{"compound": "RbLaW₂O₈ (rubidium lanthanum tungstate)", "space_group": "C2/m", "system": "antisite lanthanum on the tungsten sublattice, Wyckoff position 4h (0, 0.34, 0.5)", "method": "r²SCAN with HSE06 band edges", "(−2/−3) level relative to the valence band maximum [eV]": 2.62, "(−2/−3) level's depth below the conduction band minimum [eV]": 2.58}
{"compound": "dolomite calcium magnesium dicarbonate", "space_group": "R3̄", "system": "lanthanum atom occupying a calcium lattice site", "method": "HSE", "remark": "further charges may be stable", "(+1/−1) level relative to the valence band maximum [eV]": 5.74, "(+1/−1) level's depth below the conduction band minimum [eV]": 1.47}
{"compound": "NaLi₃SiO₄", "space_group": "I4₁/a", "system": "interstitial hydrogen", "method": "HSE", "(+1/−1) level relative to the valence band maximum [eV]": 4.44, "(+1/−1) level's depth below the conduction band minimum [eV]": 2.04}
{"compound": "wurtzite zinc monoxide", "space_group": "P6₃mc", "system": "lithium atom occupying a zinc lattice site", "method": "PBE0", "remark": "a level of Li_Zn(0) may be missing; Li_Zn probably holds its hole too weakly here", "(0/−1) level relative to the valence band maximum [eV]": 0.50, "experiment": "ZnO (P63mc): defect level above the valence band 800 meV (for Li, deep acceptor)"}
{"compound": "KSnO(PO4)", "space_group": "Pna21", "system": "Pr on K's site, site 4a at 0.13 0.78 0.26", "method": "r²SCAN with HSE06 band edges", "remark": "further charges may be stable; 4f levels left out", "(+2/0) level relative to the valence band maximum [eV]": 3.81, "(+2/0) level's depth below the conduction band minimum [eV]": 1.38}
{"compound": "ordered MgBr₀.₅Cl₁.₅", "space_group": "R3̄m", "system": "bromine vacancy defect", "method": "DD-RSH-CAM", "remark": "further charges may be stable", "(+1/0) level relative to the valence band maximum [eV]": 5.74, "(+1/0) level's depth below the conduction band minimum [eV]": 2.68, "(0/−1) level relative to the valence band maximum [eV]": 6.12, "(0/−1) level's depth below the conduction band minimum [eV]": 2.29}
{"compound": "La₄Al₂O₉", "space_group": "P2₁/c", "system": "oxygen vacancy defect, Wyckoff 4e, x = 0.43, y = 0, z = 0.11", "method": "HSE", "remark": "further charges may be stable", "(+2/+1) level relative to the valence band maximum [eV]": 3.61, "(+2/+1) level's depth below the conduction band minimum [eV]": 2.11, "(+1/0) level relative to the valence band maximum [eV]": 4.80, "(+1/0) level's depth below the conduction band minimum [eV]": 0.92}
{"compound": "KH₃Se₂O₈", "space_group": "P2₁/c", "system": "praseodymium atom occupying a potassium lattice site", "method": "HSE", "remark": "further charges may be stable; 4f levels left out", "(+2/0) level relative to the valence band maximum [eV]": 2.87, "(+2/0) level's depth below the conduction band minimum [eV]": 2.96}